crystal; symmetry; functional; cell volume per atom [Å3/atom]
HfSSe; C2/m; optPBE-vdW; 25